First-principles data

ThZnSi (P-6m2) by DFT (PBEsol) → formation energy -0.6 eV/atom